We ran HSE06 on r2SCAN geometries on an O atom (bonded to 2 In and 1 Zn; 3.73 Å from the defect) at an O vacancy (charge 0; the missing O was bonded to 2 In and 1 Zn; nearest metals Zn at 1.7 Å, In at 1.8 Å, In at 2.3 Å, Ga at 3.2 Å and Ga at 3.2 Å) in a-InGaZnO4 model prepared by cooling at 270 K/ps (remark: such values missed their lab check; a learned potential made the glass) and found that its NQCC C_Q for ¹⁷O is 3.82 MHz.